Within WC, NbMoN<sub>2</sub> (space group P-3m1, no. 164) (P = 5 GPa) is found to have a density of states within about 0.2 eV of the Fermi energy of 0.384 states/eV per atom and an average electron speed at the Fermi level of 6.218 10⁵ m/s.